DFT results

gaseous ZrF4(py), name: tetrafluoro(pyridine)zirconium by ωB97X-D3(BJ) → largest F–Zr–N bond angle 177 deg